Formula & System & Method & Remark & Result \\
\hline
cubic diamond (carbon) & substitutional rhenium, charge 0, spin 1/2, about D2d symmetry, nucleus: C with 4 C at 1.54 to 1.56 Å, 2.97 Å from the atom with the most spin, mean of 4 alike & r2SCAN on HSE06 geometries & in a test radical the isotropic part was over 25% off the all-electron value & isotropic HFCC for ¹³C 0.52 MHz; axial component b of the carbon-13 hyperfine tensor (A∥ = a + 2b) 0.76 MHz \\
4H-carborundum & substitutional magnesium on the silicon site next to substitutional scandium on the silicon site, 4H polytype, charge +1, spin 2, on the hexagonal site of Si and the quasi-cubic site of Si, about Cs symmetry, nucleus: C with 3 Si at 1.86 to 1.88 Å and 1 Sc at 2.16 Å, with the most spin & PBEsol on HSE06 geometries & the ground state is unsure; not a gapped ground state in this method & isotropic HFCC for ¹³C 9.46 MHz; axial component b of the carbon-13 hyperfine tensor (A∥ = a + 2b) 9.69 MHz; spin-up minus spin-down electron count in the atom's Voronoi cell 0.413 electrons \\